DFT results

hydroxylated anatase TiO2(001), with 4.7 terminal OH per nm², reaction O-H* + TiCp(OMe)3 → O-Ti(C5H5)(OMe)2* + MeOH (first ligand exchange), 1.28 nm² cell by ωB97M-V//r2SCAN+rVV10 (remark: r2SCAN+rVV10 missed its lab check on barriers; a higher saddle may lie on the way; a lower path may exist) -> activation barrier relative to the adsorbed state 0.82 eV, saddle-point energy relative to the separated reactants -0.64 eV, reverse barrier height with respect to the products in their adsorbed state 0.37 eV, overall kinetic barrier for reaction and desorption (largest cumulative climb between any state and a later one) 0.87 eV
m-hafnia, Al-Nb pair (Al$_{\mathrm{Hf}}$–Nb$_{\mathrm{Hf}}$), charge +1, spin 1/2, about C1 symmetry, nucleus: O with 1 Al at 2.07 Å and 2 Hf at 2.28 to 2.32 Å, with the most spin by HSE06 (remark: a lower, rearranged state exists) -> isotropic hyperfine interaction with the oxygen-17 nucleus -50.9 MHz, axial component of the ¹⁷O hyperfine tensor, (A∥ − A$_{iso}$)/2 -128 MHz, ¹⁷O quadrupolar coupling constant C$_Q$ -14.3 MHz, EFG asymmetry (V$_{xx}$ − V$_{yy}$)/V$_{zz}$ 0.24, Voronoi atomic spin population ρ 0.874 electrons, local s-channel spin population (PAW-sphere projection) 0.013 electrons
a-InZnO (In:Zn = 1:3), O atom (bonded to 2 In and 2 Zn at 1.96 to 2.18 Å), quenched structure 6, no defects by r2SCAN with semicore states (remark: such values missed their lab check; a learned potential made the glass) -> ¹⁷O QCC (C_Q) 1.13 MHz
copper substituting for aluminum at the coincidence interface of NiAl(110) with two graphene layers, solute density one per 1.04 nm², 9:20 coincidence cell, 30° rotation, graphene strained by 0.8% and -1.2% by RPBE+D4 (remark: the same calculation in r2SCAN missed its lab check; an idealized interface, with no sites tried inside the graphene) -> Δ(2γ_int) per solute atom in the Rice-Wang model, solute on the NiAl fracture surface (negative = embrittling) -0.02 eV
perovskite BaTiO3 with 1 Bi for Ba and 1 Li for Ba in 8 formula units, lowest arrangement found, stress-free, space group P4mm by r2SCAN+rVV10 (remark: not checked against measurements) -> average Ba bond length 2.820 Å, shortest Ba bond length 2.743 Å, effective number of neighbours coordinating barium 11.6, largest Ba displacement magnitude u$_{max}$ from ideal positions 0.22 Å, average Li bond length 2.036 Å, shortest Li bond length 2.036 Å
wurtzite GaN [P63mc], Ca on Ga's site next to interstitial Be, charge +1, C1 but nearly Cs symmetry, local vibrational mode: the highest of 9 found about its light atoms, mainly a stretch of N-Be by RPBE at r2SCAN's lattice (remark: further local modes may be missing) -> mode frequency (harmonic) 985 cm-1
layered hexagonal AlN, held flat, with Si substituted on 6.25% of cation sites and 2.08% of cation sites left vacant for charge compensation, ε$_{xx}$ = ε$_{yy}$ = -1% referred to the wurtzite phase's (0001) plane, one SQS realization, Al$_{44}$Si$_3$N$_{48}$ by r2SCAN+rVV10 -> effective number of nearest neighbors of Al 3.4, average bond length of Al 1.800 Å, effective number of nearest neighbors of Si 3.6, average bond length of Si 1.699 Å, effective number of nearest neighbors of N 3.3, average bond length of N 1.792 Å
a-GaZnO (Ga:Zn = 5:1), O atom (bonded to 3 Ga; 3.04 Å from the defect) at interstitial H (charge -1; as a hydroxyl; nearest metals Zn at 2.5 Å, Ga at 2.5 Å, Ga at 2.5 Å, Ga at 2.6 Å and Ga at 2.8 Å) by LAK on r2SCAN geometries (remark: such values missed their lab check; a learned potential made the glass; metals trap two of the electrons; includes a lasting rearrangement of the glass) -> ¹⁷O QCC (C_Q) 4.57 MHz